First-principles data

cleavage of the Co(CO)2(NO)–O(THF) dative bond in gas-phase Co(CO)2(NO)(thf), giving Co(CO)2(NO) + THF, thf: tetrahydrofuran by PBE0-D3(BJ)//ωB97X-D3(BJ) (remark: not checked against measurements) -> 0 K bond dissociation energy 0.73 eV
gas-phase dissociation SiMe3(hfac) → SiMe2(hfac) + CH3, hfac: hexafluoroacetylacetonato by B2GP-PLYP-D3(BJ)//ωB97X-D3(BJ) (remark: not checked against measurements) -> 0 K bond dissociation energy 1.52 eV
gas-phase dissociation CoCp(PMe3) → Co(PMe3) + Cp by ωB97M-V//ωB97X-D3(BJ) (remark: not checked against measurements; a ground state's spin is unsure; spin-contaminated) -> 0 K bond dissociation energy 3.93 eV
dissociation of ZrF4(CO) into ZrF3(CO) and F in the gas phase by CCSD(T)//ωB97X-D3(BJ) (remark: not checked against measurements) -> 0 K bond dissociation energy 6.65 eV
the gas-phase dissociation Mn(CF3)(CO)5 → Mn(CF3)(CO)4 + CO by PBE0-D3(BJ)//ωB97X-D3(BJ) (remark: not checked against measurements) -> 0 K bond dissociation energy 1.57 eV
gas-phase dissociation Mg(OH)(dmap) → Mg(OH) + dmap, dmap: 1-dimethylamino-2-propoxo by r²SCAN-D4//ωB97X-D3(BJ) (remark: not checked against measurements) -> 0 K bond dissociation energy 4.43 eV
the gas-phase dissociation AsCl2(NiPr2) → AsCl(NiPr2) + Cl by PBE0-D3(BJ)//ωB97X-D3(BJ) (remark: not checked against measurements) -> 0 K bond dissociation energy 3.32 eV
gas-phase dissociation ZrCl3(hfac) → ZrCl2(hfac) + Cl, hfac: hexafluoroacetylacetonato by ωB97M-V//ωB97X-D3(BJ) (remark: not checked against measurements) -> 0 K bond dissociation energy 3.71 eV
gas-phase dissociation GeMe3(NiPr2) → GeMe3 + NiPr2 by PBE0-D3(BJ)//ωB97X-D3(BJ) (remark: not checked against measurements) -> 0 K bond dissociation energy 2.95 eV
gas-phase dissociation Rh(NH2)(chd) → Rh(NH2) + chd, chd: 1,3-cyclohexadiene by CCSD(T)//ωB97X-D3(BJ) (remark: not checked against measurements; some of this molecule's thresholds have a large triples correction) -> 0 K bond dissociation energy 3.33 eV
gas-phase dissociation GeMe3(NHMe) → GeMe2(NHMe) + CH3 by CCSD(T)//ωB97X-D3(BJ) (remark: not checked against measurements) -> 0 K bond dissociation energy 3.35 eV
gas-phase dissociation ZrCpF2 → ZrCpF + F by CCSD(T)//ωB97X-D3(BJ) (remark: not checked against measurements) -> 0 K bond dissociation energy 6.73 eV
gas-phase dissociation Ti(NHtBu)(OMe)3 → Ti(NHtBu)(OMe)2 + OCH3 by r²SCAN-D4//ωB97X-D3(BJ) (remark: not checked against measurements) -> 0 K bond dissociation energy 4.11 eV
gas-phase dissociation Sn(NHMe)(NEtMe) → Sn(NEtMe) + NHMe by CCSD(T)//ωB97X-D3(BJ) (remark: not checked against measurements) -> 0 K bond dissociation energy 2.95 eV
gas-phase dissociation SePhCl → SeCl + Ph by PBE0-D3(BJ)//ωB97X-D3(BJ) (remark: not checked against measurements) -> 0 K bond dissociation energy 3.06 eV
the gas-phase dissociation FeCp(CO) → Fe(CO) + Cp by CCSD(T)//ωB97X-D3(BJ) (remark: not checked against measurements; some of this molecule's thresholds have a large triples correction; a ground state's spin is unsure) -> 0 K bond dissociation energy 4.40 eV
gas-phase dissociation Si(OMe)3(dmp) → Si(OMe)3 + dmp, dmp: 3-dimethylaminopropyl by r²SCAN-D4//ωB97X-D3(BJ) (remark: not checked against measurements) -> 0 K bond dissociation energy 3.65 eV
loss of OAc from Y(OAc)3 to give Y(OAc)2 in the gas phase by ωB97M-V//ωB97X-D3(BJ) (remark: not checked against measurements) -> 0 K bond dissociation energy 6.26 eV
loss of NC4H8 from BCl2(NC4H8) to give BCl2 in the gas phase, ligand: pyrrolidino by PBE0-D3(BJ)//ωB97X-D3(BJ) (remark: not checked against measurements) -> 0 K bond dissociation energy 5.21 eV
gas-phase dissociation VCl3(NHtBu) → VCl3 + NHtBu by PBE0-D3(BJ)//ωB97X-D3(BJ) (remark: not checked against measurements) -> 0 K bond dissociation energy 2.87 eV
the gas-phase dissociation ZnCl2(SMe2) → ZnCl2 + Me2S by CCSD(T)//ωB97X-D3(BJ) (remark: not checked against measurements) -> 0 K bond dissociation energy 0.78 eV
gas-phase dissociation PtF(acac) → Pt(acac) + F, acac: acetylacetonato by B2GP-PLYP-D3(BJ)//ωB97X-D3(BJ) (remark: not checked against measurements) -> 0 K bond dissociation energy 4.40 eV